r²SCAN+rVV10 run on bare (110) face of tungsten, reaction CF3C2H4SH → C3H4F3S* + H* (by C-H scission), in-plane cell area 1.13 nm² (remark: this method missed its lab check on barriers) finished: energy barrier with respect to the adsorbed state = 0.60 eV, E_TS relative to the separated reactants = -1.40 eV
r²SCAN on r²SCAN+rVV10 geometries run on dehydrated amorphous SiO₂ surface exposing strained silicon atoms and bearing 1.4 free OH groups per square nanometer, O atom (bonded to C and Hf; one of 2 alike) of intact adsorbed Hf(OMe)4, at a coverage of 0.69/nm² (remark: one small patch, and a learned potential made the glass; the surface is metastable, as it has a lower form; at best metastable, as a reacted form is lower) finished: Bader effective charge of oxygen in the ground state = -1.20 e, net Bader charge of the core-ionized oxygen atom, core-hole charge included = -0.69 e, Bader electron gain ΔN of the adsorbate in response to core ionization (overestimates the transferred charge) = 0.12, difference between the highest and lowest initial-state O 1s shifts of like atoms = 0.13 eV
a collision-limit estimate on ωB97M(2)//PBE0-D3(BJ) run on gas-phase reaction InMe2(NCO) → InMe2 + NCO (remark: not checked against measurements) finished: upper-limit estimate of log10(k_∞ / s⁻¹) at T = 200 °C = -27.1, upper-limit estimate of log10(k_∞ / s⁻¹) at T = 300 °C = -19.2, upper-limit estimate of log10(k_∞ / s⁻¹) at T = 400 °C = -13.6
rev-vdW-DF2 run on SiHI₃ on Ni-terminated δ-Ni₂Si(100), axes b < a < c (remark: some starts fell apart, so it may be short-lived) finished: ΔZPE of adsorption = -0.04 eV, net charge of the adsorbed species by Bader analysis = -0.05 e, change in work function due to adsorption of one adsorbate per 1.05 nm² = -0.11 eV, largest harmonic frequency of the adsorbed species = 1764 cm-1
DFT-r2SCAN run on amorphous In-Ga oxide (In:Ga = 2:1), O atom (bonded to 2 In and 1 Ga; 3.28 Å from the defect) at an O vacancy (charge 0; the missing O was bonded to 1 In and 2 Ga; nearest metals In at 1.7 Å, Ga at 1.8 Å, Ga at 2.5 Å, Ga at 3.3 Å and In at 3.4 Å) (remark: such values missed their lab check; a learned potential made the glass; includes a lasting rearrangement of the glass) finished: oxygen-17 quadrupolar coupling C_Q = 6.04 MHz, asymmetry parameter η of the electric field gradient tensor = 0.05
rev-vdW-DF2 run on the reaction Ta(NH3)Cl4* → Ta(NH3)Cl3* + Cl* on N-terminated ε-TaN(10-11) (remark: this method missed its lab check; the saddle is mainly another motion than the bond's breaking) finished: barrier height from the adsorbed reactant to the transition state = 0.17 eV
r²SCAN ΔSCF run on Hf₀.₅Zr₀.₅O₂ (orthorhombic) between TiN(111) contacts, Hf atom (bonded to 5 O at 1.99 to 2.63 Å and 2 Ti at 2.94 to 3.65 Å; 2.8 Å into the orthorhombic Hf0.5Zr0.5O2 from the electrode's outer plane that the polarization points away from) in a stack (remark: atoms' shifts narrowly missed their lab check; one small model of the interface; the stack's own moments are left out; a final state screened by an electron from the metal, up to 1 eV under the poorly screened one; the oxide's binding energies are probably too high) finished: Hf 4f binding-energy shift from gaseous HfF₄ (Fermi-level reference for the solid, vacuum-level reference for the gas) = -8.93 eV
rev-vdW-DF2 run on splitting of adsorbed CO into C and O adatoms on Al/Rh-terminated RhAl(110) (remark: this method missed its lab check) finished: barrier height from the adsorbed reactant to the transition state = 2.69 eV, transition-state level on the energy profile, with the gas-phase reactant as zero = 0.81 eV